Calculated properties

CsUNb2O8 in P-3m1 / r2SCAN+U / shortest Nb–O distance: 1.74 Å / shortest U–O distance: 2.14 Å / shortest Cs–O distance: 3.31 Å
K2Co3O6 in C2 / r2SCAN+U / shortest Co–O distance: 1.89 Å / shortest K–O distance: 2.63 Å
Sc4Ni2InSi4 in C2/m / r²SCAN / shortest Ni–Si distance: 2.30 Å / shortest Sc–Si distance: 2.74 Å / shortest In–Si distance: 2.77 Å
Sc3Al3C2O5 in P6_3/mmc / r²SCAN / shortest Al–O distance: 1.84 Å / shortest Al–C distance: 2.01 Å / shortest Sc–O distance: 2.13 Å / shortest Sc–C distance: 2.38 Å